DFT results

PET-OMAD-S (machine-learned potential) predicts that the (10-10) MgIn$_2$ surface (P-62m, no. 189) (thickness t = 14.5 Å) has a surface energy of 0.5 J m⁻². LDA gives Mg at the Na position (site 1 of 2) in Na$_2$AgPbCl$_6$ (R3, no. 146) (substituted fraction x = 1/8) (remark: doubtful: it includes the strain energy of another functional's geometry) a ΔE$_{sub}$ of -1.7 eV.